| Compound | Symmetry | Theory | Result |
|---|---|---|---|
| cubic ZnMo2O4 | Fd-3m | r²SCAN+U | elongation of the equilibrium shape 1; flatness of the equilibrium shape 1; mean surface energy of the equilibrium shape 1.69 J/m²; formation energy of a 5 nm particle -1.723 eV per atom; sphericity of the equilibrium shape 0.97 |
| monoclinic MnTi3O8 | P2/m | r²SCAN+U | elongation of the equilibrium shape 1.65; flatness of the equilibrium shape 1.06; share of the equilibrium shape on its main form of face 30 %; mean surface energy of the equilibrium shape 1.06 J/m²; formation energy of a 5 nm particle -2.832 eV per atom; sphericity of the equilibrium shape 0.87 |
| tetragonal Ta5Ni21Pt5Te10 | I4 | r2SCAN | elongation of the equilibrium shape 1; flatness of the equilibrium shape 9.26; share of the equilibrium shape on its main form of face 82 %; mean surface energy of the equilibrium shape 0.32 J/m²; sphericity of the equilibrium shape 0.47 |
| tetragonal Ti9Si12Se2S | I-4m2 | r2SCAN | elongation of the equilibrium shape 1; flatness of the equilibrium shape 8.74; share of the equilibrium shape on its main form of face 81 %; mean surface energy of the equilibrium shape 0.43 J/m²; sphericity of the equilibrium shape 0.47 |
| tetragonal FeCoGa2 | P4/mmm | r2SCAN | elongation of the equilibrium shape 1.07; flatness of the equilibrium shape 1; share of the equilibrium shape on its main form of face 56 %; mean surface energy of the equilibrium shape 1.27 J/m²; formation energy of a 5 nm particle 0.067 eV per atom; sphericity of the equilibrium shape 0.90 |
| triclinic Na3Ga3SiSe8 | P-1 | r²SCAN+rVV10 | elongation of the equilibrium shape 1.06; flatness of the equilibrium shape 2.14; share of the equilibrium shape on its main form of face 49 %; mean surface energy of the equilibrium shape 0.30 J/m²; formation energy of a 5 nm particle -0.837 eV per atom; sphericity of the equilibrium shape 0.81 |
| orthorhombic ZrNb2C3 | Immm | r2SCAN | elongation of the equilibrium shape 1.01; flatness of the equilibrium shape 1; mean surface energy of the equilibrium shape 1.60 J/m²; formation energy of a 5 nm particle -0.591 eV per atom; sphericity of the equilibrium shape 0.81 |
| orthorhombic NaNb6Ge6Sb6 | Amm2 | r²SCAN+rVV10 | elongation of the equilibrium shape 1; flatness of the equilibrium shape 2.33; share of the equilibrium shape on its main form of face 49 %; mean surface energy of the equilibrium shape 1.02 J/m²; formation energy of a 5 nm particle -0.188 eV per atom; sphericity of the equilibrium shape 0.81 |